Q: What does HSE06-D3(BJ)//r2SCAN+rVV10 give for the reaction O-H* + O-Ti(OEt)3* → (O)2Ti(OEt)2* + EtOH (later ligand exchange; following O-H* + Ti(OEt)4 → O-Ti(OEt)3* + EtOH; the grafted Ti is bonded to one O of the surface) on OH-functionalized amorphous SiO2 (4.1 groups/nm²) (simulation cell of area 1.45 nm²) (remark: r2SCAN+rVV10 missed its lab check on barriers; may be largely strain; one patch of a glass that a learned potential made)?
A: The activation energy Ea is 0.80 eV, the activation barrier for the reverse reaction, starting from the adsorbed products is 0.57 eV and the effective activation barrier E_eff (maximum height of any state above any preceding state, desorption included) is 1.17 eV.